Simulation summary

GaZn2Rh in P4/mmm, No. 123, copper-for-rhodium substitution (Cu_{Rh}), sublattice concentration 1/8 by r2SCAN+SOC -> N(E) within ~0.4 eV of E_F 0.335 states/eV per atom
SnSi3 in P-4m2, No. 115, gallium-for-tin substitution (Ga_{Sn}) (site 2 of 2), sublattice concentration 1/6 by BEEF-vdW -> substitution energy E_sub -0.22 eV
CeO2, thin film exposing the (111) face, thickness ≈ 9 Å, Se substituted for the outermost O by DFT-PBEsol -> average distance from each atom to its closest neighbor 2.436 Å, thickness between the outermost atoms 9.749 Å, shortest interatomic distance between a substituted site and the remainder of the film 2.824 Å
1T-TaTe2 in P-3m1, No. 164, 2D sheet, 2L by rVV10 -> cleavage energy E_cl 0.48 J m⁻²
In3Au6Sb2 in P2_1/c, No. 14, (001)-oriented surface, 9.8 Å thin film by OFR2 (remark: doubtful: the cells may differ in a second way, such as a distortion that only some of them made, so their differences needn't come from the stated change) -> vacuum work function 4.38 eV
alpha-YC2, selenium-for-carbon substitution (Se_{C}), sublattice concentration 1/16 by HISS -> N(E) within ~0.4 eV of E_F 0.189 states/eV per atom
B19 PtMo by WC -> N(E) within ~0.4 eV of E_F 0.694 states/eV per atom
La4CaN4 in I4/m, No. 87, (001)-oriented surface, 7.9 Å thin film by r2SCAN+SOC -> vacuum work function 2.17 eV
Na2CsH3 in Immm, No. 71 by HSEsol (remark: doubtful) -> effective mass of electrons 0.49 m₀
AlLiCs2H6 in Fm-3m, No. 225 by DFT-HSE06 -> single-crystal elastic constant C11 19.71 GPa, single-crystal elastic constant C12 29.16 GPa, single-crystal elastic constant C44 29.37 GPa
CsBr3 in R-3m, No. 166, (11-20)-oriented surface, 16.0 Å thin film by DFT-HSE06 -> theoretical band-gap energy 3.09 eV
Ga4NP2As in Cm, No. 8, oxygen-for-phosphorus substitution (O_{P}) (site 2 of 2), sublattice concentration 1/8 by DFT-r2SCAN -> a-axis lattice constant 12.32 Å, lattice constant b 3.702 Å, c-axis length 6.378 Å, ⟨d_NN⟩ (dopant site, 4-fold coordination) 2.192 Å, change in average atomic volume -1.849 %
AuScBaS3 in Cmcm, No. 63, (110)-oriented surface, 3.8 Å thin film by DFT-r2SCAN -> γ_surf 0.59 J m⁻²
ZrHf2Se3S3 in Cm by rev-vdW-DF2 (remark: doubtful) -> effective mass of electrons 0.51 m₀
BiSnCu2Au2 in I4mm, No. 107 by DFT-r2SCAN -> a-axis lattice constant 4.242 Å, c-axis length 12.78 Å
Zr4SeS3 in I4mm, No. 107 by DFT-PBEsol -> V/N 18.0 Å3/atom